{"compound": "K3Sb", "space_group": "P63/mmc", "system": "+2% biaxial strain in the (0001) plane", "method": "PBEsol", "lowest zone-center optical phonon frequency (negative if imaginary) [cm-1]": 35.27}
{"compound": "D019 GaTi3", "space_group": "No. 194", "system": "-1.5% uniaxial strain along [11-20]", "method": "HSEsol", "calculated band gap E_g [eV]": 0.0}